Computed values

| crystal | symmetry | case | theory | work function Φ [eV] |
|---|---|---|---|---|
| Mg3IrAu2 | P4/mmm | (110) surface, 13.4 Å film | DFT-PBEsol | 4.16 |